Computed values

At the PET-MAD (a learned potential) level, the Si jump along O–Si(IV)–O around site 18 (136° and 129° Si–O–Si angles) at a thick, +5.0%-strained (001) Si–SiO2 interface (model A) shows an E_f (relative to the atom in c-Si) of 3.59 eV and an E_mig of 1.56 eV.
At the PET-MAD (a learned potential) level, Ge hopping along Si³⁺-O-Si⁴⁺ at a Si(111)/SiO2 interface, model A (across 3: Si-O-Si 124°) at -1.0% strain shows an E_f (relative to the atom in c-Si) of 4.21 eV and a ΔE of the hop of 1.05 eV.
According to PET-MAD (a learned potential), As hopping along Si⁰-Si³⁺-O at a Si(111)/SiO2 interface, model A (entry 13: Si-Si 2.34 Å, Si-O-Si 133°) at -8.5% strain has an E_f (relative to the atom in c-Si) of 2.60 eV and a ΔE of the hop of 2.76 eV.
At the HSE06 level, Sb hopping along Si⁰-Si³⁺-O at a Si(001)/SiO2 interface, model B (entry 5: Si-Si 2.34 Å, Si-O-Si 137°) at +0.4% strain shows an E_f (relative to the atom in c-Si) of 1.30 eV, a ΔE of the hop of 0.943 eV and an E_mig of 1.66 eV.
According to PET-MAD (a learned potential), an elementary oxygen diffusion step along the Ge–BH–Si⁴⁺ linkage (one Si⁴⁺ replaced by Ge, O replaced by BH) in +2.0%-strained non-crystalline SiO2 (structural model C, across site 48, Si–O–Si = 166°) has an E_f (relative to the atom in c-Si) of -0.0497 eV and a ΔE of the hop of -1.09 eV.
According to PET-MAD (a learned potential), Si hopping along O-Sn(for Si⁴⁺)-O at a rough Si(001)/SiO2 interface (around 25: Si-O-Si 146° and 135°) has an E_f (relative to the atom in c-Si) of 2.68 eV and a ΔE of the hop of -1.28 eV.
According to PET-MAD (a learned potential, repeats: 2x2x1), N hop via O–Si⁴⁺–O in a-SiO2 (model A, site 59, θ(Si–O–Si) = 133°, 174°, strain ε = +4.5%) has an E_f (relative to the atom in c-Si) of 3.31 eV and a ΔE of the hop of 0.899 eV.
According to PET-MAD (a learned potential), a diffusion jump of sulfur along Si(IV)–O–Si(IV) in the model E amorphous SiO2 network (linkage 42, θ(Si–O–Si) = 151°) has an E_f (relative to the atom in c-Si) of 3.13 eV and an E_mig of 0.0492 eV.
According to HSE06 (VASP, on relaxed structures), the Si(III)–NH–Ge migration path of Ge at the Si(110)–SiO2 boundary (structure C, bridging O replaced by NH and Si(IV) by Ge, across site 3, Si–O–Si = 130°, -6.0% strain) has an E_f (relative to the atom in c-Si) of 4.70 eV and a ΔE of the hop of -1.64 eV.
According to PET-MAD (a learned potential), the O–Si⁴⁺–O hop of P around site 144 (∠Si–O–Si = 174° and 131°) in model A of a-SiO2 has an E_f (relative to the atom in c-Si) of 4.79 eV and a ΔE of the hop of -0.859 eV.
According to PET-MAD (a learned potential), As migration along the Ge–CH2–Si⁴⁺ path at the Si(111)/SiO2 interface under -5.0% strain (Ge replacing Si³⁺, CH2 replacing O, model A, across 33, Si–O–Si angle 149°) has an E_f (relative to the atom in c-Si) of 2.72 eV and a ΔE of the hop of 0.453 eV.
According to PET-MAD (a learned potential), N hopping along PH2(for O)-Al(for Si⁴⁺)-O at a Si(110)/SiO2 interface, model A (around 29: Si-O-Si 143° and 157°) at -1.2% strain has an E_f (relative to the atom in c-Si) of -0.396 eV and a ΔE of the hop of 3.90 eV.
According to PET-MAD (a learned potential), C hopping along Si¹⁺-O-Si³⁺ at a Si(110)/SiO2 interface, model C (across 29: Si-O-Si 144°) at +3.2% strain has an E_f (relative to the atom in c-Si) of 2.75 eV and a ΔE of the hop of 0.557 eV.
According to HSE06, Ga hopping along Si⁰-Si²⁺-O at a Si(001)/SiO2 interface, model A (entry 32: Si-Si 2.36 Å, Si-O-Si 142°) has an E_f (relative to the atom in c-Si) of 2.70 eV, a ΔE of the hop of -1.80 eV and an E_mig of 0.221 eV.
According to HSE06 (CP2K, on relaxed structures), F hopping along Si³⁺-O-Si³⁺ at a Si(110)/SiO2 interface, model D (across 13: Si-O-Si 137°) has an E_f (relative to the atom in c-Si) of -2.31 eV and an E_mig of 2.95 eV.
According to PET-MAD (a learned potential), C hopping along NH(for O)-Hf(for Si⁴⁺)-O at a Si(001)/SiO2 interface, model B (around 12: Si-O-Si 138° and 133°) at -3.0% strain has an E_f (relative to the atom in c-Si) of 1.45 eV and a ΔE of the hop of 3.32 eV.
At the PET-MAD (a learned potential) level, N hopping along Ge(for Si⁰)-Ge(for Si¹⁺)-PH(for O) at a Si(111)/SiO2 interface, model A (entry 19: Si-Si 2.30 Å, Si-O-Si 135°) shows an E_f (relative to the atom in c-Si) of -0.384 eV and an E_mig of 1.62 eV.
According to PET-MAD (a learned potential), Tl migration along O-Si⁴⁺-O at the Si(110)/SiO2 interface under -1.2% strain (model A, around site 17, Si-O-Si angles 135° and 117°) has an E_f (relative to the atom in c-Si) of -2.02 eV and a ΔE of the hop of 6.78 eV.